r²SCAN run on CuZnMnO4 in Imma, No. 74 finished: theoretical density = 5.75 g cm⁻³, E_coh = 4.42 eV/atom
r²SCAN run on CdCr2Se4 in P6_3mc, No. 186 finished: theoretical density = 5.69 g cm⁻³, E_coh = 3.37 eV/atom [lab value: CdCr2Se4 (spinel, Fd-3m): density 5.675 g/cm³ (298 K)]
r²SCAN run on RbSc(SO4)2 in P-3 finished: theoretical density = 2.94 g cm⁻³, ΔE vs. competing phases = -22 meV atom⁻¹, E_coh = 5.00 eV/atom
r²SCAN run on LaRu4AlGe3 in I4mm finished: theoretical density = 8.91 g cm⁻³, ΔE vs. competing phases = 52 meV atom⁻¹, E_coh = 5.51 eV/atom, DOS at the Fermi level = 0.56 per eV per atom